Sc6CoBi2 [P-62m, hexagonal]; r2SCAN; mean atomic spin moment of cobalt including its induced spin density 3.24 Bohr magnetons
YMg2Cr3S8 [R-3m]; r2SCAN; mean atomic spin moment of chromium including its induced spin density 3 Bohr magnetons
Ni2GeO4 [Fd-3m, cubic]; r2SCAN+U; mean atomic spin moment of nickel including its induced spin density 2 Bohr magnetons
CsBiCo2Br8 [R-3, rhombohedral]; r2SCAN+U+rVV10; mean atomic spin moment of cobalt including its induced spin density 3 Bohr magnetons
CrBr2Cl [C2/m, monoclinic]; r2SCAN+U+rVV10; mean atomic spin moment of chromium including its induced spin density 3 Bohr magnetons
YBi2NiO6 [R3]; r2SCAN+U; mean atomic spin moment of nickel including its induced spin density 3 Bohr magnetons
CsCdVCl6 [C2, monoclinic]; r2SCAN+U+rVV10; mean atomic spin moment of vanadium including its induced spin density 2 Bohr magnetons
CrAl [P4/nmm, tetragonal]; r2SCAN (remark: With all its spins parallel, the crystal lies 138 meV per spin above this order in r2SCAN, which is far less than in the model. So its spins don't follow the model, and none of these values can be relied on); mean atomic spin moment of chromium including its induced spin density 2.01 Bohr magnetons
ZnNiFeF6 [P42nm, tetragonal]; r2SCAN+U; mean atomic spin moment of nickel including its induced spin density 2 Bohr magnetons; mean atomic spin moment of iron including its induced spin density 4 Bohr magnetons
Ga-1212 (Sr2YCu2GaO7); r2SCAN; mean atomic spin moment of copper including its induced spin density 0.62 Bohr magnetons
MgMnTe4 [P21/c, monoclinic]; r2SCAN; mean atomic spin moment of manganese including its induced spin density 4.9 Bohr magnetons
SrIrSiO6 [P312, trigonal]; r2SCAN; mean atomic spin moment of iridium including its induced spin density 3 Bohr magnetons
Cr2TiO5 [C2/c]; r2SCAN+U; mean atomic spin moment of chromium including its induced spin density 3 Bohr magnetons
GeV2S4 [C2/m, monoclinic]; r2SCAN (remark: With all its spins parallel, the crystal lies 2.0 meV per spin above this order in r2SCAN, which is far more than in the model. So its spins don't follow the model, and none of these values can be relied on); mean atomic spin moment of vanadium including its induced spin density 1.84 Bohr magnetons
Zr5MnAs3 [P63/mcm]; r2SCAN; mean atomic spin moment of manganese including its induced spin density 1.9 Bohr magnetons
Sr2CuPdO5 [Cmc21, orthorhombic]; r2SCAN; mean atomic spin moment of copper including its induced spin density 0.84 Bohr magnetons